- tetragonal Zr$_6$CON [P4$_2$nm]: r2SCAN formation energy per atom -1.36 eV per atom
- triclinic BiSn$_3$In$_3$ [P-1]: r2SCAN formation energy per atom 0.07 eV per atom
- triclinic NaIBr$_3$ [P-1]: r2SCAN+rVV10 formation energy per atom -0.71 eV per atom
- monoclinic Bi$_5$Pd$_2$Sr$_4$ [P2/m]: r2SCAN+rVV10 formation energy per atom -0.77 eV per atom
- monoclinic Ga$_2$Zn$_3$Ag$_8$ [C2/m]: r2SCAN formation energy per atom 0.04 eV per atom
- orthorhombic AuCu$_{14}$Pt [Amm2]: r2SCAN formation energy per atom -0.01 eV per atom
- monoclinic V$_4$Zr$_2$Si$_3$C$_3$ [C2/c]: r2SCAN formation energy per atom -0.71 eV per atom
- monoclinic TiPuCl$_6$ [C2/m]: r2SCAN+U+rVV10 formation energy per atom -2.09 eV per atom
- monoclinic HfPbCa$_2$O$_6$ [P2$_1$/c]: r2SCAN formation energy per atom -2.79 eV per atom
- monoclinic Tl$_2$RbIF$_2$ [P2$_1$/m]: r2SCAN+rVV10 formation energy per atom -1.84 eV per atom
- tetragonal Co$_4$Nb$_4$Si$_7$ [I4/mmm]: r2SCAN formation energy per atom -0.64 eV per atom
- orthorhombic TaAgCs$_2$Se$_4$ [Fddd]: r2SCAN+rVV10 formation energy per atom -1.13 eV per atom
- orthorhombic RuNb$_5$ [Cmmm]: r2SCAN formation energy per atom -0.17 eV per atom
- trigonal MnEuTeO$_6$ [P312]: r2SCAN+U formation energy per atom -2.10 eV per atom
- C-type InP$_3$O$_9$ [Cc]: r2SCAN formation energy per atom -2.27 eV per atom
- monoclinic Np$_3$Fr$_4$Si$_4$O$_{17}$ [C2/m]: r2SCAN+U formation energy per atom -3.01 eV per atom
- tetragonal Al$_2$Ir$_2$La [I4/mmm]: r2SCAN formation energy per atom -0.93 eV per atom
- monoclinic AlTeS$_3$ [P2$_1$/c]: r2SCAN+rVV10 formation energy per atom -0.56 eV per atom
- cubic ZnAu$_2$Zr [Fm-3m]: r2SCAN formation energy per atom -0.51 eV per atom
- tetragonal Bi$_2$Sr$_4$N [I4/mmm]: r2SCAN+rVV10 formation energy per atom -1.04 eV per atom
- orthorhombic PtZrSb [Pnma]: r2SCAN formation energy per atom -0.83 eV per atom
- monoclinic V$_3$AsO$_9$ [Cc]: r2SCAN formation energy per atom -2.22 eV per atom
- orthorhombic PdNiZnO$_4$ [Imma]: r2SCAN+U formation energy per atom -1.15 eV per atom
- trigonal VCsSbI$_6$ [P312]: r2SCAN+U+rVV10 formation energy per atom -0.78 eV per atom
- triclinic C$_{24}$H$_{20}$Br$_2$O$_6$ [P-1]: r2SCAN+rVV10 formation energy per atom -0.20 eV per atom
- rhombohedral NpCsF$_6$ [R-3]: r2SCAN formation energy per atom -3.56 eV per atom
- cubic Zn$_2$CuPd [Fm-3m]: r2SCAN formation energy per atom -0.33 eV per atom
- cubic Ru$_2$ScSb [Fm-3m]: r2SCAN formation energy per atom -0.66 eV per atom
- monoclinic Tl$_4$Br$_3$F$_2$ [C2/m]: r2SCAN+rVV10 formation energy per atom -1.25 eV per atom
- ordered Rb₁.₅Li₀.₅ThS₃ [C2/m, #12]: r2SCAN+rVV10 formation energy per atom -1.93 eV per atom
- tetragonal AlAgGeO$_4$ [I-4]: r2SCAN formation energy per atom -1.96 eV per atom
- rhombohedral Ca$_2$NF [R3m]: r2SCAN formation energy per atom -2.19 eV per atom